compound; symmetry; case; functional; result
Ge2SiC; #6; neutral carbon self-interstitial, 24-atom supercell; v2-sregTM; density of states within about 0.4 eV of the Fermi energy 0.121 states/eV per atom
Mo4Zr4Si3Ge; #6; -; r2SCAN meta-GGA; "density of states within about 0.4 eV of the Fermi energy 0.436 states/eV per atom; energy relative to the composition-weighted average of ZrMoSi and ZrMoGe in their Pnma forms -0.689 meV per atom"